Simulation summary

Calculations on an O atom (bonded to 2 In and 1 Ga; 3.48 Å from the defect) at interstitial H (charge -1; as H on metal; nearest metals In at 1.8 Å, Ga at 2.8 Å, In at 3.1 Å, In at 3.1 Å and Zn at 3.2 Å) in amorphous InGaZnO4 of low density (4.75 g/cm³) with r2SCAN (remark: not checked against measurements; a learned potential made the glass; usually not the lowest form at this charge; without the cell's charged background, about 0.2 eV higher per unit of positive charge; with the core hole its sign may differ) yield an initial-state contribution to the O 1s binding energy shift from the average over O atoms in the defect-free film of -0.64 eV and a defect-induced initial-state shift in the O 1s binding energy of the same atom of -0.16 eV.